DFT results

When the reaction cyclo[CH2CHCHCHCHCHCHCH]* → cyclo[CHCHCHCHCHCHCHCH]* + H* on Al/Cu-terminated η2-CuAl(001) (axes b < c < a) is calculated with rev-vdW-DF2 (remark: not checked against measurements), the energy change of the surface reaction, each species adsorbed on its own is -0.14 eV.
When inward diffusion of F at the Ru/Si-terminated CsCl-type RuSi(110) surface (the most weakly bound atom of an adsorbed layer of 5.5 F atoms/nm² (4 per cell), with the others left on the surface, from its most stable site on the surface to that 2.15 to 4.3 Å deep) is calculated with BEEF-vdW + harmonic transition-state theory on rescaled rev-vdW-DF2 geometries and vibrations (remark: not checked against measurements; metastable, as a structure with another adatom moved lies lower; a lower route may have been missed; a lower minimum on the outer side makes the barrier from there higher; the saddle leads to a state with a displaced host atom; the saddle leads to a state with another adatom moved), the log₁₀(k/s⁻¹) at 200 °C is -40.1, the log₁₀(k/s⁻¹) at 300 °C is -31.1 and the log₁₀(k/s⁻¹) at 400 °C is -24.7.
When Re on Ga's site in InGaZnO4 in P2/m (Ga and Zn ordered in rows, charge +1, spin 3/2, about C1 symmetry, nucleus: In with 6 O at 2.13 to 2.25 Å, 3.7 Å from the atom with the most spin) is calculated with DD-PBE0 on HSE06 geometries, the N↑ − N↓ in the atom's Voronoi cell is 0.005 electrons.
We ran transition-state theory on RPBE//r2SCAN+rVV10 on the etch step (*N)2(*NH)SiH + H2O(g) → (*N)2SiH(OH)···*NH2 (H2O adding across the Si-N back bond (to *NH)) on Si-H/NH-terminated β-Si3N4(0001) at 6.0 and 6.0 nm⁻² respectively (computational cell spanning 1.50 nm² in the surface plane) (remark: r2SCAN+rVV10 missed its lab check on barriers) and found that its log₁₀[r(1 Torr, 25 °C)/s⁻¹] for reaction from the gas phase (r per free site) is -26.5, its log₁₀[r(1 Torr, 250 °C)/s⁻¹] for reaction from the gas phase (r per free site) is -14.4 and its log₁₀[r(1 Torr, 600 °C)/s⁻¹] for reaction from the gas phase (r per free site) is -7.9.